Calculated properties

According to HSE06, Na4TiTeSe3 (Pnma) has a theoretical E_gap of 2.6 eV.

At the r2SCAN level, Cs2Rb3Ti8O18 (Pm) shows a theoretical E_gap of 0.0 eV.

At the r2SCAN level, rhombohedral Mg22Ti6O27 (R-3m, rhombohedral) shows a theoretical E_gap of 0.0 eV.

According to PBEsol, hexagonal Zr3Ta2BeGa3 (21-30) (P63/mcm, hexagonal) has a work function Φ of 4.4 eV.

According to r2SCAN, monoclinic Nb3MoMnBeSi2 (C2/m, monoclinic) has a G of 103 GPa and a modulus of elasticity in tension of 262 GPa.

According to r2SCAN+U, Na2Cu(SO4)2 (C2/m) has an average volume per atom of 13 Å3/atom.

According to r2SCAN, Mg2SbN3 (C2/m) has an incompressibility of 168 GPa.

According to r2SCAN, Ba3Sr4Ge13 (P21/m) has a formation energy from the elements of -0.6 eV per atom.

According to r2SCAN+rVV10, tetragonal Cs2NaTaTe4 (I-42m, tetragonal) has an average volume per atom of 41 Å3/atom.

According to r2SCAN, hexagonal Al2C (P63/mmc, hexagonal) has an average volume per atom of 13 Å3/atom.

According to r2SCAN, rhombohedral YSiTe3 (R-3, rhombohedral) has an average volume per atom of 35 Å3/atom.

According to r2SCAN, orthorhombic Sr2BeMnO5 (051) (Imma, orthorhombic) has a surface energy σ of 0.9 J/m2.

At the r2SCAN level, tetragonal NaMg4Nb4WRu2 (P4/mmm, tetragonal) shows a formation energy from the elements of -0.1 eV per atom.

At the r2SCAN+rVV10 level, orthorhombic CdAl2SiP4 (Pmn21, orthorhombic) shows a ρ of 3.19 g/cm³, an energy above the convex hull of competing phases of 4 meV per atom and an E_coh per atom of 3.99 eV per atom.

According to r2SCAN+U, orthorhombic Bi2Mg16O19 (Aem2, orthorhombic) has a ρ of 4.81 g/cm³.

According to r2SCAN, RhPtP4 (P21/c) has a formation energy from the elements of -0.7 eV per atom.

Experiment gives CoSbS (Pbca) a density of 6.9 g/cm³ (parastibite, orthorhombic). According to r2SCAN, CoSbS (Pbca) has a ρ of 7.00 g/cm³, an energy above the convex hull of competing phases of -5 meV per atom and an E_coh per atom of 3.75 eV per atom.

At the r2SCAN level, BaHf2N3 (P-3m1) shows an incompressibility of 170 GPa.

At the r2SCAN+rVV10 level, monoclinic ZrTiMoO7 (P21/c, monoclinic) shows an incompressibility of 83 GPa.

At the r2SCAN+rVV10 level, monoclinic In7GaS8 (Pm, monoclinic) shows a ρ of 5.01 g/cm³, an energy above the convex hull of competing phases of 16 meV per atom and an E_coh per atom of 3.57 eV per atom.

At the r2SCAN level, the (10-11) surface of Eu2Pd3Ag14 (R-3m) shows a work function Φ of 3.8 eV.

According to r2SCAN+rVV10, monoclinic LiCd2Al5Te10 (C2, monoclinic) has a formation energy from the elements of -0.6 eV per atom.

According to r2SCAN, orthorhombic Y2PaRu (031) (Pnma, orthorhombic) has a r2SCAN energy change on adsorption of CH4 without dissociation of -0.18 eV.

At the BEEF-vdW level, tetragonal Li3FeAl2O6 (I-42d, tetragonal) (compare: mixture) shows a BEEF-vdW formation energy of -2.385 eV per atom, a formation energy uncertainty from the BEEF-vdW ensemble of 0.300 eV per atom, a spread of ΔE = E − E(competing-phase mixture) of 35 meV per atom and a proportion of ensemble members predicting it to be more stable than the competing-phase mixture of 61 %.